First-principles data

HSE06 predicts that the orthorhombic YZr<sub>5</sub>In<sub>6</sub>(001) surface (space group Immm) (film thickness 20.0 Å) (remark: doubtful: it includes the strain energy of another functional's geometry) has a surface energy γ of 1.44 J/m^2.

TM gives a neutral Nb-on-Ta antisite defect (Nb<sub>Ta</sub>) in tetragonal ordered Ta<sub>0.5</sub>Nb<sub>0.5</sub>Al (space group P4/mmm) (32-atom simulation cell, with respect to the elemental phases) a formation energy E<sub>f</sub> of -0.18 eV.

LDA predicts that the (100) surface of Bi3Sb2Te2 (space group C2/m) (7.2 Å film) has an E<sub>vac</sub> − E<sub>F</sub> of 3.89 eV.

r2SCAN+rVV10 predicts that Cu substituting for Ge in MgGeAs2 (space group I-42d) (1 in 10) has a computed width of the largest electronic gap close to E<sub>F</sub> of 1.077 eV and a computed occupied-unoccupied gap of 0.000 eV.

r²SCAN predicts that trigonal Na<sub>6</sub>OTe<sub>2</sub> (space group P-3m1) has a formation energy of -1.18 eV atom⁻¹.

MACE-MPA-0 (machine-learned potential) predicts that the rhombohedral ordered In<sub>0.5</sub>Ga<sub>0.5</sub>P(11-20) surface (space group R-3m) (film thickness 9.9 Å) has a surface energy γ of 0.55 J/m^2.

PBEsol gives the (110) surface of MgTaNi2 (space group P4/mmm) (4.3 Å film) a surface energy γ of 1.74 J/m^2.

HSE06 gives a thin film exposing the (001) face of TiSe<sub>2</sub> (about 8 Å thick, with sulfur in place of the outermost selenium) an EA of 5.34 eV.

r2SCAN+D3(BJ)-ATM predicts that a Bi-on-Nb substitution (Bi<sub>Nb</sub>) in A15 Nb<sub>3</sub>Au (site fraction 1/24) has a substitution energy E<sub>sub</sub> of 1.04 eV.

optB88-vdW gives tetragonal Fe<sub>4</sub>AlSi<sub>3</sub> (space group P4/mmm) an average DOS within approximately ±0.4 eV of the Fermi level of 0.504 states/eV per atom.

HSE06 gives LaZrNi2Ge2 (space group P-3m1) (remark: doubtful: it includes the strain energy of another functional's geometry) a formation energy of -0.86 eV atom⁻¹.

HSE06 gives the cubic Cr<sub>4</sub>SnS<sub>8</sub>(001) surface (space group F-43m) (film thickness 15.0 Å) an ionisation energy of 6.13 eV.

OFR2 predicts that Te substituting for Se (site 1 of 2) in Sc5SbSe4 (space group C2/m) (1 in 12) has an average DOS within approximately ±0.4 eV of the Fermi level of 0.588 states/eV per atom.

DD-r2SCANH gives α-UOF<sub>4</sub> a computed width of the largest electronic gap close to E<sub>F</sub> of 7.509 eV and a computed occupied-unoccupied gap of 7.509 eV.

r2SCAN+D3(BJ) gives a 2D sheet of trigonal ScSiTe<sub>3</sub> (space group P-31m) (2 layers thick) a computed smallest direct gap of 1.228 eV.

HSE06 predicts that the (001) surface of RuBiO4 (space group P21/c) (11.0 Å film) has an average DOS within approximately ±0.2 eV of the Fermi level of 0.156 states/eV per atom.

PBEsol predicts that monoclinic CsNa<sub>2</sub>TaSeS<sub>3</sub> (space group Cm) has a density of 3.777 g/cm^3, a mean nearest-neighbor separation of 2.569 Å, a lattice parameter a of 8.860 Å, a lattice constant b of 10.06 Å, a lattice constant c of 6.810 Å and a β (conventional cell) of 129.2 degrees.

r2SCAN+rVV10 gives a neutral Co-on-Pd antisite in Co2Pd (space group P-62m) (36-atom cell, Pd-rich) a formation energy E<sub>f</sub> of -0.13 eV.

PBEsol+D3(BJ) gives a neutral Br monovacancy (V<sub>Br</sub>) in trigonal Ca<sub>2</sub>H<sub>3</sub>Br (space group P-3m1) (54-site supercell) a total spin moment per cell of 1.002 μ_B and a largest local spin magnetic moment μ<sub>spin</sub> of 0.023 μ_B.

r²SCAN gives hexagonal Sr<sub>2</sub>CaAg<sub>6</sub> (space group P6/mmm) an atomic volume of 25.7 Å³ per atom.

LDA gives a thin film exposing the (100) face of IrO<sub>2</sub> (slab thickness of about 9 Å) an average DOS within approximately ±0.2 eV of the Fermi level of 0.660 states/eV per atom.

BLYP predicts that Sr2Ni4Mg3Zn3 (space group Cmmm) (remark: doubtful: the cell and its end members may not have kept one structure) has an enthalpy of mixing ΔH<sub>mix</sub> from the P6/mmm end members SrNi<sub>2</sub>Zn<sub>3</sub> and SrNi<sub>2</sub>Mg<sub>3</sub> of -4.158 meV/atom.

r²SCAN gives a Zr-on-vanadium substitution (Zr<sub>V</sub>) in hexagonal ScV<sub>2</sub>B<sub>6</sub> (space group P6/mmm) (site fraction 1/12) an average DOS within approximately ±0.4 eV of the Fermi level of 0.297 states/eV per atom.

r2SCAN+SOC gives Ge substituting for Ga in Ta2GaC MAX phase (space group P63/mmc) (1 in 8) an average DOS within approximately ±0.4 eV of the Fermi level of 0.358 states/eV per atom.

HSE06 predicts that S substituting for O in Rb2OsO2F4 (space group C2/m) (1 in 8) has a computed width of the largest electronic gap close to E<sub>F</sub> of 2.496 eV and a computed occupied-unoccupied gap of 2.496 eV.

PBEsol gives the cubic VIrCuGa(110) surface (space group F-43m) (film thickness 14.7 Å) a mean nearest-neighbor separation of 2.512 Å, an extent of the slab's atomic coordinates along the surface normal of 12.92 Å and a minimum atomic pair distance r<sub>min</sub> of 2.411 Å.

mBEEF predicts that Co3Ag2Cu3 (space group P3m1) has an average DOS within approximately ±0.4 eV of the Fermi level of 0.584 states/eV per atom, a DOS spin polarization near E<sub>F</sub> of -51.27 % and a largest local spin magnetic moment μ<sub>spin</sub> of 1.971 μ_B.

HSE06 gives a Na-on-Ca substitution (Na<sub>Ca</sub>) in orthorhombic SrCaGaSi (space group Amm2) (site fraction 1/7) a substitution energy E<sub>sub</sub> of 1.04 eV.

PET-MAD-S 1.6 (machine-learned potential) predicts that Hf2Zn2Ga (space group Cmmm) has a Hill shear modulus of 58.32 GPa, an E<sub>Hill</sub> of 149.2 GPa, a Poisson's ratio ν<sub>H</sub> in the Hill approximation of 0.279, a longitudinal acoustic velocity (polycrystalline average) of 4.168 km s⁻¹, an aggregate shear-wave velocity V<sub>S</sub> of 2.307 km s⁻¹ and a Θ<sub>D</sub> (elastic) of 298.2 K.

HSE06 gives the tetragonal LaRhNiP<sub>2</sub>(100) surface (space group P4/nmm) (film thickness 12.2 Å) an E<sub>vac</sub> − E<sub>F</sub> of 3.84 eV.

mBEEF gives a neutral Ta-on-Ti antisite defect (Ta<sub>Ti</sub>) (site 1 of 2) in tetragonal Ti<sub>5</sub>TaSb<sub>2</sub> (space group P-4m2) (32-atom simulation cell, with respect to the elemental phases) (remark: doubtful: it includes the strain energy of another functional's geometry) a formation energy E<sub>f</sub> of 0.45 eV.

PBEsol gives tetragonal ZrV<sub>5</sub>Ir<sub>2</sub> (space group P-4m2) a formation energy of -0.40 eV atom⁻¹.